Calculated properties

Calculations on tetragonal Ag$_{3}$Br$_{3}$INa in P4/mmm, tetragonal with DFT-r2SCAN (remark: doubtful: the cell and its end members may not have kept one structure) yield a ΔE$_{mix}$ vs. Pm$\bar{3}$m Na$_{4}$Br$_{3}$I and Pm$\bar{3}$m Ag$_{4}$Br$_{3}$I of 9.445 meV/atom.